Computed values

r2SCAN+rVV10 gives RbCaPS4 (P21/m) a mean electron effective mass of 0.85 electron masses.
hybrid DFT (HSE06) gives BaTiSe2S (P4/mmm) a computed least direct gap of 0.39 eV and a computed band gap with spin-orbit coupling of 0.00 eV.
r2SCAN+rVV10 gives Nb3SeBr6Cl (P3m1, #156) an electron density of states mass of 6.8 m_e, an effective density of conduction states at 300 K of 4.5e+20 per cm³, a distance to the next conduction band of 0.64 eV, a hole mass of 7.7 m_e, a hole density of states mass of 10 m_e and an effective density of valence states at 300 K of 8.5e+20 per cm³.
DFT (r2SCAN) gives Y3MgPd3 (Cmcm) a permittivity at 633 nm (ε1) of -7.9 and a permittivity at 633 nm (ε2) of 12.
DFT (r2SCAN) gives Ba2CaRuO6 (Fm-3m, #225) a volume of 14.5 Å³ per atom.
DFT (r2SCAN) predicts that Er4(Te4O10)(SO4)4 (P-1, #2) (remark: 4f levels left out) has a gap slope with pressure of -115 meV/GPa, a computed gap slope with log volume of 2.72 eV, a computed least direct gap slope with log volume of 2.69 eV and a hydrostatic bulk modulus of 23.5 GPa.
r2SCAN shifted to the HSE06 gap predicts that SrRhAtO6 (P312, #149) has a refractive index at 589 nm (across c) of 1.79 and a refractive index at 589 nm (along c) of 2.00.
DFT (r2SCAN) predicts that La2CoCu3 (Pmm2) has a volume of 20.5 Å³ per atom.